Calculated properties

Sr2CaAg3Sn4 (P-4m2, no. 115) | r2SCAN | free-carrier plasma frequency: 3.96 eV | rms electron group velocity at E_F: 5.99 ×10⁵ m/s | product of resistivity and mean free path: 19.8 ×10⁻¹⁶ Ω m² | ω_p,min: 1.34 eV | highest plasma frequency ω_p in any direction: 4.76 eV | resistivity–mean free path product along the best axis: 13.8 ×10⁻¹⁶ Ω m²
Rb3PbCe2S6 (C2/m) | r2SCAN+rVV10 | density: 4.46 g/cm3